DFT results

PBEsol on r2SCAN+rVV10 geometries predicts that an m-ZrO₂ (1̄11) slab in vacuum (P21/c, 6 cation layers) (with 2 H2O taken up on each face, doped with 1 La for Zr and 1 interstitial H per 44 Å² cell, dopants in the outermost cation layer) (remark: not checked against measurements) has a doping reaction energy (reactants: H₂O and hexagonal La₂O₃, by-product: monoclinic ZrO₂) of -0.744 eV per La. LDA on r2SCAN+rVV10 geometries gives an m-HfO₂ (111) slab in vacuum (P21/c, 6 cation layers) (2 substitutional La (Hf site, central layers) and 1 V_O per 49 Å² supercell, clean slab) (remark: not checked against measurements) an energy of solution of lanthanum from hexagonal La₂O₃, forming monoclinic HfO₂ of 0.860 eV per La and an unsigned change in vacuum-level step relative to the undoped film of 0.12 eV.